DFT results

crystal & space group & theory & result \\
\hline
Pb2Bi2O7 & Cm, No. 8 & r2SCAN & electron density of states mass 0.53 m_e; effective density of conduction states at 300 K 9.6e+18 per cm³; distance to the next conduction band 1.73 eV; hole mass 2.5 m_e; hole density of states mass 2.4 m_e; effective density of valence states at 300 K 9.5e+19 per cm³ \\
Mg30NiCoO32 & P4/mmm, No. 123 & r2SCAN+U & electron density of states mass 14 m_e; effective density of conduction states at 300 K 1.3e+21 per cm³; distance to the next conduction band of its spin 1.22 eV; distance to the conduction bottom of the other spin 0.44 eV; hole density of states mass 14 m_e; effective density of valence states at 300 K 1.4e+21 per cm³ \\
Li2Ba2NpS5 & C2/m & r2SCAN & electron density of states mass 10 m_e; effective density of conduction states at 300 K 8e+20 per cm³; distance to the next conduction band of its spin 0.03 eV; hole mass 5.8 m_e; hole density of states mass 6.0 m_e; effective density of valence states at 300 K 3.7e+20 per cm³ \\
Sc2VO5 & C2, No. 5 & r2SCAN+U & electron density of states mass 14 m_e; effective density of conduction states at 300 K 1.3e+21 per cm³; distance to the next conduction band of its spin 0.05 eV; hole density of states mass 12 m_e; effective density of valence states at 300 K 1.1e+21 per cm³; distance to the next valence band of its spin 0.15 eV \\
La2CuGaS5 & Cmc21, No. 36 & r2SCAN & electron density of states mass 1.7 m_e; effective density of conduction states at 300 K 5.6e+19 per cm³; distance to the next conduction band 0.16 eV; hole mass 1.4 m_e; hole density of states mass 2.1 m_e; effective density of valence states at 300 K 7.6e+19 per cm³ \\
C9H13NO2S & P21, No. 4 & r2SCAN+rVV10 & electron density of states mass 6.7 m_e; effective density of conduction states at 300 K 4.3e+20 per cm³; distance to the next conduction band 0.00 eV; hole mass 14 m_e; hole density of states mass 8.9 m_e; effective density of valence states at 300 K 6.6e+20 per cm³ \\
Cs4RbNaAs2 & P-6m2 & r2SCAN+rVV10 & electron density of states mass 0.19 m_e; effective density of conduction states at 300 K 2e+18 per cm³; distance to the next conduction band 1.55 eV; hole mass 3.6 m_e; hole density of states mass 5.0 m_e; effective density of valence states at 300 K 2.8e+20 per cm³ \\
KBaCrO4 & Pnma, No. 62 & r2SCAN+U & electron density of states mass 3.9 m_e; effective density of conduction states at 300 K 1.9e+20 per cm³; distance to the next conduction band of its spin 0.00 eV; distance to the conduction bottom of the other spin 0.85 eV; hole mass 3.7 m_e; hole density of states mass 2.3 m_e \\
C7H8ClCuN3O2 & P-1, No. 2 & r2SCAN+rVV10 & electron density of states mass 15 m_e; effective density of conduction states at 300 K 1.5e+21 per cm³; distance to the next conduction band of its spin 0.00 eV; hole density of states mass 19 m_e; effective density of valence states at 300 K 2e+21 per cm³; distance to the next valence band of its spin 0.00 eV \\
Ag2CdGeTe3Se & Cm & r2SCAN+rVV10 & electron density of states mass 0.084 m_e; effective density of conduction states at 300 K 6.1e+17 per cm³; distance to the next conduction band 1.55 eV; hole mass 0.44 m_e; hole density of states mass 0.96 m_e; effective density of valence states at 300 K 2.3e+19 per cm³ \\
TlIrP2S7 & C2, No. 5 & r2SCAN & electron density of states mass 2.2 m_e; effective density of conduction states at 300 K 8.2e+19 per cm³; distance to the next conduction band 0.10 eV; hole mass 3.4 m_e; hole density of states mass 6.8 m_e; effective density of valence states at 300 K 4.4e+20 per cm³ \\
EuHf(PO4)2 & C2/m, No. 12 & r2SCAN & electron density of states mass 1.1 m_e; effective density of conduction states at 300 K 3e+19 per cm³; distance to the next conduction band of its spin 0.49 eV; distance to the conduction bottom of the other spin 0.10 eV; hole density of states mass 44 m_e; effective density of valence states at 300 K 7.3e+21 per cm³ \\
Li2PaBr6 & P-31m & r2SCAN+rVV10 & electron density of states mass 13 m_e; effective density of conduction states at 300 K 1.2e+21 per cm³; distance to the next conduction band of its spin 0.00 eV; distance to the conduction bottom of the other spin 0.39 eV; hole density of states mass 23 m_e; effective density of valence states at 300 K 2.7e+21 per cm³ \\
TlCu2NbS4 & Ama2, No. 40 & r2SCAN & electron density of states mass 3.1 m_e; effective density of conduction states at 300 K 1.4e+20 per cm³; distance to the next conduction band 0.00 eV; hole mass 1.7 m_e; hole density of states mass 2.5 m_e; effective density of valence states at 300 K 9.7e+19 per cm³ \\
K2WBr6 & I4/m, No. 87 & r2SCAN+U+rVV10 & electron density of states mass 2.1 m_e; effective density of conduction states at 300 K 7.8e+19 per cm³; distance to the next conduction band of its spin 1.13 eV; hole mass 11 m_e; hole density of states mass 14 m_e; effective density of valence states at 300 K 1.3e+21 per cm³ \\
RbPuGeSe3 & P21/m & r2SCAN+rVV10 & electron density of states mass 1.2 m_e; effective density of conduction states at 300 K 3.3e+19 per cm³; distance to the next conduction band of its spin 0.22 eV; distance to the conduction bottom of the other spin 0.02 eV; hole mass 5.5 m_e; hole density of states mass 5.8 m_e \\
Cs2SrP4O12 & I-4, No. 82 & r2SCAN & electron density of states mass 0.53 m_e; effective density of conduction states at 300 K 9.7e+18 per cm³; distance to the next conduction band 1.59 eV; hole mass 27 m_e; hole density of states mass 24 m_e; effective density of valence states at 300 K 3e+21 per cm³ \\
CsSrNp2O7 & P4/mmm, No. 123 & r2SCAN & electron density of states mass 4.7 m_e; effective density of conduction states at 300 K 2.6e+20 per cm³; distance to the next conduction band of its spin 0.00 eV; distance to the conduction bottom of the other spin 0.22 eV; hole mass 3.1 m_e; hole density of states mass 3.4 m_e \\
Ba2Ca2Sb2S & I4/mmm, No. 139 & r2SCAN+rVV10 & electron density of states mass 0.34 m_e; effective density of conduction states at 300 K 5e+18 per cm³; distance to the next conduction band 0.73 eV; hole mass 0.53 m_e; hole density of states mass 2.0 m_e; effective density of valence states at 300 K 6.8e+19 per cm³ \\
K4Ac3PuO8 & R-3m, No. 166 & r2SCAN & electron density of states mass 2.4 m_e; effective density of conduction states at 300 K 9.4e+19 per cm³; distance to the next conduction band of its spin 0.15 eV; distance to the conduction bottom of the other spin 0.10 eV; hole density of states mass 11 m_e; effective density of valence states at 300 K 9.2e+20 per cm³ \\
CH3EuO7S & P43, No. 78 & r2SCAN+rVV10 & electron density of states mass 18 m_e; effective density of conduction states at 300 K 1.9e+21 per cm³; distance to the next conduction band of its spin 0.00 eV; distance to the conduction bottom of the other spin 3.92 eV; hole mass 33 m_e; hole density of states mass 16 m_e \\
Pb5V3O12Cl & P63/m & r2SCAN & electron density of states mass 4.8 m_e; effective density of conduction states at 300 K 2.7e+20 per cm³; distance to the next conduction band 0.09 eV; hole mass 1.3 m_e; hole density of states mass 2.0 m_e; effective density of valence states at 300 K 7e+19 per cm³ \\
CsAsO3 & P21/c, No. 14 & r2SCAN & electron density of states mass 0.58 m_e; effective density of conduction states at 300 K 1.1e+19 per cm³; distance to the next conduction band 0.48 eV; hole mass 25 m_e; hole density of states mass 17 m_e; effective density of valence states at 300 K 1.8e+21 per cm³ \\
Cr3TeBr7 & P3m1, No. 156 & r2SCAN+U+rVV10 & electron density of states mass 4.1 m_e; effective density of conduction states at 300 K 2.1e+20 per cm³; distance to the next conduction band of its spin 0.18 eV; hole mass 3.0 m_e; hole density of states mass 5.2 m_e; effective density of valence states at 300 K 3e+20 per cm³ \\